According to DFT (r2SCAN), RhCoMnSb (F-43m) has a size of the spin moment per manganese atom with spin-orbit interaction included of 3.88 μ_B, a size of the spin moment per cobalt atom with spin-orbit interaction included of 1.61 μ_B, a size of the spin moment per rhodium atom with spin-orbit interaction included of 0.53 μ_B and a net spin magnetic moment including spin–orbit interaction of 6.00 μB per formula unit.
At the r²SCAN+U level, Ni2Tl2TeO6 (C2/m) shows a size of the spin moment per nickel atom with spin-orbit interaction included of 1.69 μ_B.
According to DFT (r2SCAN), PaNa2S3 (C2/m) has a size of the spin moment per protactinium atom with spin-orbit interaction included of 0.84 μ_B.
At the DFT (r2SCAN) level, Na4LiPa3S8 (R-3m) shows a size of the spin moment per protactinium atom with spin-orbit interaction included of 0.93 μ_B and a net spin magnetic moment including spin–orbit interaction of 3.79 μB per formula unit.
According to r²SCAN+U, RbCaPuCl6 (P-31c) has a size of the spin moment per plutonium atom with spin-orbit interaction included of 4.56 μ_B and a net spin magnetic moment including spin–orbit interaction of 4.86 μB per formula unit.
According to DFT (r2SCAN), Pd3TiLa2Sb4 (P-4m2) has a size of the spin moment per titanium atom with spin-orbit interaction included of 1.08 μ_B and a net spin magnetic moment including spin–orbit interaction of 1.70 μB per formula unit.
According to DFT (r2SCAN), SnNiPt2 (P4/mmm) has a size of the spin moment per nickel atom with spin-orbit interaction included of 0.48 μ_B.
According to r²SCAN+U, OsNiAc2O8 (P-1) has a size of the spin moment per nickel atom with spin-orbit interaction included of 1.51 μ_B.